When Mo-site Nb (site 3 of 3) in Mo3WS2Te6 (Pm, monoclinic) (1 of 6 replaced) is calculated with HSE12s, the density of states N(E) averaged over approximately E_F ± 0.4 eV is 0.198 states/eV per atom.
When a neutral C interstitial in ZnCa (Cmcm, orthorhombic) (periodic cell with 24 atoms) is calculated with PBEsol, the density of states N(E) averaged over approximately E_F ± 0.4 eV is 0.702 states/eV per atom.
When neutral interstitial Se in Ag3RbSe2 (C2/m, monoclinic) (periodic cell with 36 atoms) is calculated with PBEsol, the density of states N(E) averaged over approximately E_F ± 0.4 eV is 0.115 states/eV per atom.
We ran PBEsol on a neutral vacancy on the Al sublattice (4-fold site) in Al2In4N5As (Cm, monoclinic) (periodic cell with 36 atoms) and found that its density of states N(E) averaged over approximately E_F ± 0.4 eV is 0.164 states/eV per atom.
We ran PBEsol on Sn substituting for Al (8-fold site) in Pd5Al3 (Pbam) (1 in 12) and found that its density of states N(E) averaged over approximately E_F ± 0.4 eV is 0.348 states/eV per atom.
We ran r2SCAN on a neutral Mg-on-Cu antisite in Zn10Cu2Mg (P-1, triclinic) (periodic cell with 26 atoms) and found that its density of states N(E) averaged over approximately E_F ± 0.4 eV is 0.298 states/eV per atom.
When Ni substituting for Rh in ScHfIrRh (F-43m) (1 in 8) is calculated with r2SCAN, the density of states N(E) averaged over approximately E_F ± 0.4 eV is 0.594 states/eV per atom.
We ran HSE06 on Zn4Pt3La2Mg (P-4m2, tetragonal) and found that its density of states N(E) averaged over approximately E_F ± 0.4 eV is 0.434 states/eV per atom.